First-principles data

compound  symmetry  functional  result
SiP₂N₄S  Cc  r²SCAN+rVV10  mass density 3.01 g/cc; decomposition energy ΔEd (compound minus competing phases) 166 meV per atom; cohesive energy of the solid 4.78 eV per atom
TaGe₉  I4̄  r2SCAN  ΔHf 0.29 eV per atom
Mg₃Ru₂In₅  Pmm2  r2SCAN  average volume per atom 21.5 Å³ per atom
Ti₃SiO₆  P1̄  r²SCAN+U  maximum on-site magnetic moment 0.72 μB; volume magnetization μ0M 0.00 T; FM stabilisation energy against the most favourable competing order -8 meV per magnetic atom